First-principles data

We ran BEEF-vdW on Be(As) in Cu₃AsS₄ in P4̄3m (1 in 4) and found that its near-Fermi-level density of states (DOS, window half-width ≈ 0.4 eV) is 0.490 states/eV per atom.

When MnAuSe4 in P2/m is calculated with PBEsol, the near-Fermi-level density of states (DOS, window half-width ≈ 0.4 eV) is 0.398 states/eV per atom, the spin polarization P close to the Fermi level is -48.91 %, the Hill shear modulus is 29.68 GPa, the Hill-averaged Young's modulus is 72.50 GPa, the max. atomic spin moment ms is 2.216 μ_B and the Hill-averaged Poisson ratio is 0.221.

We ran r2SCAN on Ag(Rh) in La₅Rh₂Au in Fmmm (1 in 8) and found that its near-Fermi-level density of states (DOS, window half-width ≈ 0.4 eV) is 1.032 states/eV per atom.

We ran MS2 on LaPtAlO₆ in P312 and found that its near-Fermi-level density of states (DOS, window half-width ≈ 0.4 eV) is 0.651 states/eV per atom.

When Cu(Au) (next to 4 Au, 6 Pd and 2 Sc) in Sc₂Pd₅Au₅ in C2/m (1 in 15) is calculated with HSE06, the near-Fermi-level density of states (DOS, window half-width ≈ 0.4 eV) is 0.249 states/eV per atom.

We ran HSE06 on YNiCu in Pmma and found that its near-Fermi-level density of states (DOS, window half-width ≈ 0.4 eV) is 0.469 states/eV per atom.

When Te(Se) (next to 1 Sn and 2 Zr) in ZrSnS₂Se₂ in C2/m (1 in 8) is calculated with rVV10 (remark: doubtful: it relaxed to a cell whose proportions differ from the given one's by over 8%), the near-Fermi-level density of states (DOS, window half-width ≈ 0.4 eV) is 0.288 states/eV per atom.

We ran r2SCAN on C(B) in La₂Pd₆B in R3̄m (1 in 4) and found that its near-Fermi-level density of states (DOS, window half-width ≈ 0.4 eV) is 0.314 states/eV per atom.